Calculated properties

When the recoil ejection of Al from the surface of (110)-oriented aluminum with 8.9 × 10¹⁴ oxygen atoms/cm² added to its bare surface (kick along the outward normal to the Al atom, which has 2 Al-Al and 4 Al-O bonds to the surface and lies 0.49 Å below the highest atom, 0.90 nm² cell at 0 K, one trajectory after a recoil of 15.51 eV) is calculated with r2SCAN molecular dynamics, the local moment μ_Al (within atomic spheres, t = 46.45 fs) is 0.00 μ_B, the local moment μ_Al (within atomic spheres, t = 55.45 fs) is 0.00 μ_B, the local moment μ_Al (within atomic spheres, t = 67.5 fs) is 0.06 μ_B, the local moment μ_Al (within atomic spheres, t = 80.78 fs) is 0.08 μ_B and the local moment μ_Al (within atomic spheres, t = 92.54 fs) is 0.09 μ_B.
When a surface Zr atom (bonded to 6 O, and to N of the adsorbate; 1.5 Å below the adsorbate-free surface's top heavy atom) beside the adsorbed product of the step O-Zr(C5H5)(NMe2)2* + O3 → O-Zr(C5H5)(NMe2)(NMeCH2-OOOH)* (earlier: ZrCp(NMe2)3 binds at O-H and loses NMe2 as HNMe2) on monoclinic ZrO2(-111) hydroxylated to 4.5 bridged OH groups/nm² (coverage 0.75 per nm²) is calculated with r2SCAN ΔSCF on r2SCAN+rVV10 geometries (remark: its lab check passed, but had no case like this; its calibration, in a metal, may not carry over; the product may have lower forms; less sure for a transition metal in a compound), the Zr 3d5/2 core ionization energy (relative to the vacuum level of the surface with no adsorbate, calibrated using one experimental peak) is 185.87 eV.
When a Zn atom (bonded to 4 O; 3.59 Å from the defect) at an O vacancy (charge +2; the missing O was bonded to 1 In and 3 Ga; nearest metals Ga at 2.1 Å, Ga at 2.2 Å, Ga at 2.3 Å, In at 2.5 Å and Ga at 3.1 Å) in non-crystalline In–Ga–Zn oxide with [In]:[Ga]:[Zn] = 1:4:1 is calculated with HSE06 on r2SCAN geometries (remark: such values missed their lab check; a learned potential made the glass; includes a lasting rearrangement of the glass; the sign means little, as η is near 1), the ⁶⁷Zn quadrupolar coupling constant C_Q is 15.0 MHz.
We ran binary-encounter-Bethe (BEB) theory on Hartree-Fock orbitals with an ωB97M-V threshold on gaseous SbF5 (name: antimony pentafluoride) (remark: not checked against measurements; its ionization threshold is unsure) and found that its total electron-impact ionization cross section at 20 eV is 0.386 Å².
When the reaction Al* + F* + H(Me2amd)(g) → Al(Me2amd)* + HF(g) (Me2amd = N,N'-dimethylacetamidinate) at a top Al atom (originally bonded to 3 F and 3 O) on F-terminated α-Al2O3(0001) (10.2 F/nm²) (in a rebuilt form of the surface, 1.37 nm² cell) is calculated with ωB97M-V//r2SCAN+rVV10 (remark: not checked against measurements; the surface has many rebuilt forms, and lower ones may exist), the ligand uptake energy (negative = exothermic) is -1.61 eV.
When a Si atom (bonded to 3 Cl and Si) of intact adsorbed Si2Cl6 on β-Si3N4(0001) surface with 6.0 OH and 6.0 NH groups per nm² (coverage 0.67 per nm²) is calculated with HSE06 ΔSCF on r2SCAN+rVV10 geometries (remark: not checked against measurements; the surface is metastable, as it has a lower form; partly dissociated, with a bond stretched by over 18%; a bond of the surface opens), the Si 2p3/2 CLS vs. the Si site with 3 Cl and one Si as bonded neighbors in gas-phase Si2Cl6 is -1.09 eV.
When a shorted metal-ferroelectric-metal structure of Pca2_1 HfO2(001) with Zr-terminated ZrB2(0001) as top and bottom electrodes (8 cation planes thick, AlB2-type ZrB2 strained to fit the film, abrupt single-domain model, polarization counted from cubic fluorite) is calculated with r2SCAN+rVV10 (remark: the same calculation in HSE06 missed its lab check), the Schottky barrier for electrons Φ_Bn (P away from the contact) is 1.15 eV, the electron Schottky barrier height with polarization pointing toward the interface is 0.51 eV, the p-type Schottky barrier with polarisation pointing away from the interface is 3.78 eV and the hole barrier height for polarization directed toward the interface is 4.42 eV.
When an O atom (of a hydroxyl; neighbours In at 2.24 Å (which has 6 O), In at 2.25 Å (6 O), In at 2.25 Å (5 O); H at 0.977 Å; 0.98 Å from the defect) at interstitial H (charge +1; as a hydroxyl; nearest metals In at 2.8 Å, In at 2.8 Å, Ga at 2.8 Å, In at 2.9 Å and Ga at 2.9 Å) in low-density non-crystalline InGaZnO4 (mass density 4.75 g/cm³) (1 eV broadening, energy scale calibrated to ZnO's measured peak) is calculated with r2SCAN with half a core hole (remark: such values missed their lab check; a learned potential made the glass), the O K-edge absorption onset at a cross section of 0.25 Mb is 533.42 eV, the O K-edge absorption centroid position in the 528–548 eV window is 539.71 eV, the X-ray absorption peak energy E_p (O K edge, 1st of 2 peaks) is 535.5 eV and the photon energy of O K-edge absorption peak 2 of 2 is 539.8 eV.
When an ordered monolayer of the sulfonic acid C10H5F17O3S (R-SO3H → RSO3* + H*, R = 1H,1H,2H,2H-perfluorodecyl, H* on a surface anion) on bare monoclinic HfO2(001) (3.79 molecules per nm², 1 per cell) is calculated with rev-vdW-DF2, the number of gauche dihedrals in the tail chains is 0 per cell, the mean number of adsorbate–substrate bonds is 3 per molecule and the average distance from the adsorbate's O to the surface Hf atoms it is bonded to is 2.37 Å.
We ran PBEsol on HSE06 geometries on Zn on Ge's site in rutile GeO2 [P42/mnm] (charge 0, spin 1, about Cs symmetry, nucleus: Zn with 6 O at 1.94 to 2.09 Å, part of the defect, 2.09 Å from the atom with the most spin) (remark: another electronic state than HSE06's) and found that its C_Q(⁶⁷Zn) is 10.4 MHz and its spin-up minus spin-down electron count in the atom's Voronoi cell is 0.156 electrons.
When the band of the Si-O stretch of OH bonded to Si (mixed with the bend of OH bonded to Si; motion of the slab's own bonds; 5 modes per cell) at the reacting site before the step Y-O-H* + HfCl4 → Y-O-HfCl3* + HCl (earlier: YCp3 binds at O-H and loses Cp as CpH, then H2O replaces the grafted group's Cp with OH, releasing CpH (twice)) on α-cristobalite SiO2(101) surface with 4.9 single silanol groups per nm² (1.6 nm² cell) is calculated with rev-vdW-DF2 (remark: such values missed their lab check in r2SCAN+rVV10; one OH had gained or lost an atom beforehand, which the equation doesn't show), the harmonic band position averaged over modes with intensities as weights is 904 1/cm.
When an O atom (of a hydroxyl; neighbours Zn at 1.99 Å (which has 4 O), Zn at 2.04 Å (4 O), Zn at 2.16 Å (5 O); H at 1.024 Å; 1.02 Å from the defect) at interstitial H (charge +1; as a hydroxyl; nearest metals Zn at 2.2 Å, Zn at 2.4 Å, Zn at 2.5 Å, Zn at 2.6 Å and Zn at 3.0 Å) in amorphous indium zinc oxide with an atomic In:Zn ratio of 1:5 is calculated with r2SCAN ΔSCF (remark: a learned potential made the glass; includes a lasting rearrangement of the glass; without the cell's charged background, about 0.2 eV higher per unit of positive charge), the core-electron binding energy shift ΔCEBE of O 1s from the O mean in the defect-free film is 1.21 eV.
We ran PBE0-D3(BJ)//ωB97X-D3(BJ) on the gas-phase addition OsO4 + GeH4 → OsO2(GeH3O)(OH) (remark: not checked against measurements) and found that its enthalpy change of the reaction at 298 K is -139.9 kJ mol⁻¹.
We ran r2SCAN+rVV10//rev-vdW-DF2 on the reaction CHC* → CH* + C* on Sc/Si-terminated ScSi(010) (axes c < a < b) (remark: the same calculation in rev-vdW-DF2 missed its lab check) and found that its energy barrier for the surface reaction from the adsorbed initial state is 1.74 eV.
When a Ti atom (in C9H21O3Ti; bonded to 3 O, and to Si of the surface) of the adsorbed product of the step Si-H* + Ti(OiPr)4 → Si-Ti(OiPr)3* + iPrOH on H-terminated Si0.5Ge0.5(100)-(2×1) (one H per dimer atom) (coverage 0.82 per nm²) is calculated with r2SCAN ΔSCF on r2SCAN+rVV10 geometries (remark: not checked against measurements; one random arrangement of the alloy; the product may have lower forms; less sure, as electrons probably drifted into a level that the hole pulls down; less sure for a transition metal in a compound), the core-level Ti 2p3/2 binding-energy shift (relative to Ti bonded to 4 O in gaseous Ti(OiPr)4) is -1.31 eV and the final-state (screening) part of the Ti 2p3/2 shift (relative to Ti bonded to 4 O in gaseous Ti(OiPr)4) is -2.04 eV.
We ran DFT-HSE06 on oxygen in place of carbon close to where SiO2 meets the polar surfaces of the 4H polytype of SiC (3.6 Å into the 4H-SiC from interface 2, the C face, (000-1), of 4H-SiC against SiO2, at a site bonded to 4 Si) (remark: one site in one model; one charge is only metastable; this method missed its lab check) and found that its vertical (-1 → 0) level relative to the valence band maximum of 4H-SiC is 3.23 eV, its structural relaxation energy after vertical charging, q = -1 to q = 0 is 0.17 eV and its 1D configuration coordinate offset ΔQ, charge states 0/-1 is 0.6 amu^½ Å.
We ran HSE06 on r2SCAN geometries on rutile GeO2 (P42/mnm) doped with F on 3.12% of the O sites (2.2×10²¹ cm⁻³) (periodic array of neutral dopants, at the undoped r2SCAN lattice, no spin-orbit coupling) (remark: this method missed its lab check) and found that its Drude effective mass in the c direction of the dopant-free host with the same number of electrons in rigid bands is 0.464 mₑ and its Drude effective mass transverse to the c axis of the dopant-free host with the same number of electrons in rigid bands is 0.572 mₑ.
We ran r2SCAN on r2SCAN+rVV10 geometries on reacted F2 (split into 2 × F (on In)) on bare bixbyite In2O3(111) (coverage 0.56 per nm²) (remark: other products may be lower) and found that its adsorbate-induced vacuum level shift relative to the adsorbate-free surface is 0.30 eV.
We ran LAK on r2SCAN geometries on an O atom (bonded to 3 In and 1 Zn; 2.95 Å from the defect) at interstitial H (charge +1; as a hydroxyl; nearest metals In at 2.6 Å, Zn at 2.6 Å, In at 2.7 Å, In at 2.7 Å and In at 3.0 Å) in amorphous indium zinc oxide with an atomic In:Zn ratio of 2:1 (remark: such values missed their lab check; a learned potential made the glass; includes a lasting rearrangement of the glass) and found that its ¹⁷O quadrupole coupling C_Q (eQV_zz/h) is 1.78 MHz.
When an isolated Ir adatom on Au(100) is calculated with transition-state theory on PBEsol with r2SCAN+rVV10's prefactor (remark: the same calculation in r2SCAN+rVV10 missed its lab check on barriers; the adatom is metastable, as it's lower once it enters or rearranges the surface; functionals disagree on its spin), the hopping rate per path in the easiest direction at 25 °C is 2.2e-16 s⁻¹, the hopping rate per path in the easiest direction at 100 °C is 1e-10 s⁻¹, the hopping rate per path in the easiest direction at 250 °C is 0.00029 s⁻¹ and the hopping rate per path in the easiest direction at 400 °C is 1.1 s⁻¹.
We ran DD-r2SCAN on a Hf–Ge defect pair (Hf(Al)–Ge(Al)) in w-AlN (in its lowest form at each charge) (remark: not checked against measurements) and found that its lowest principal value of the force dipole tensor at defect charge q = 0 (positive when it dilates the crystal) is 11.2 eV, its middle principal value of the elastic dipole tensor P_ij at q = 0 (positive = expands the crystal) is 19.6 eV and its P_1 in the 0 charge state (elastic dipole principal values ordered P_1 ≥ P_2 ≥ P_3, positive for dilatation of the crystal) is 28.1 eV.
When gaseous W(CH3C(O)O)Cl4 is calculated with ωB97M-V//ωB97X-D3(BJ), the 2S+1 (ground state) is 2.
When a surface N atom (bonded to 3 Ga, and to Mo of the adsorbate; 0.1 Å above the adsorbate-free surface's top heavy atom) beside intact adsorbed MoF6 on clean GaN(10-10) surface (coverage 1.01 per nm²) is calculated with r2SCAN+rVV10, the shortest N–Ga bond is 2.04 Å, the maximum N–Ga bond length is 2.05 Å and the distance from surface N to the bonded Mo atom of the adsorbate is 1.87 Å.
When SiH2Cl2 adsorbed on fluorinated wurtzite ZnO(0001), with 5.6 bridging F per nm² (coverage 0.92 per nm², intact) is calculated with r2SCAN+rVV10 (remark: the slab has an unscreened polarization field; at best metastable, as a reacted form is lower in r2SCAN+rVV10; a bond of the surface opens), the slab deformation energy is 1.64 eV, the ΔE_def of the adsorbate is 1.68 eV, the interaction term of the adsorption energy, with adsorbate and surface in their deformed geometries is -4.48 eV, the adsorption energy contribution from nonlocal vdW correlation is -0.33 eV, the adsorption-induced change in zero-point energy is 0.07 eV and the maximum adsorbate vibrational wavenumber (harmonic approximation) is 2124 1/cm.